Simulation summary

Task: estimate the r2SCAN molecular dynamics result for the recoil ejection of O from the surface of initially bare Al(111), then modified (added O: 14.5 per nm²) (kick along the outward normal to the O atom, which has 3 O-Al bonds to the surface and is outermost, 0.83 nm² cell at 0 K, one trajectory after a recoil of 11.43 eV).
Answer: m(O) within the atomic spheres at t = 56.41 fs 1.33 Bohr magnetons

Task: estimate the r2SCAN molecular dynamics result for the recoil ejection of O from the surface of pristine rutile TiO2(110) (11.1 eV recoil of the topmost O atom (2 O-Ti bonds to the surface) at 50° to the outward normal, random open azimuth, 1.15 nm² supercell, 0 K, one trajectory).
Answer: m(O) within the atomic spheres at t = 7.31 fs 0.00 Bohr magnetons, m(O) within the atomic spheres at t = 17.29 fs 0.78 Bohr magnetons, m(O) within the atomic spheres at t = 34.46 fs 1.04 Bohr magnetons, m(O) within the atomic spheres at t = 59.36 fs 1.35 Bohr magnetons and m(O) within the atomic spheres at t = 83.94 fs 1.48 Bohr magnetons